the rhombohedral antimony telluride (0001)/trigonal Mg4Ta2O9(0001) interface was studied in r2SCAN+rVV10, where its work per unit area to separate the interface into two free surfaces equals 0.368 J m-2, its shortest interatomic distance across the interface equals 3.05 Å and its interfacial dipole energy equals -0.0901 eV.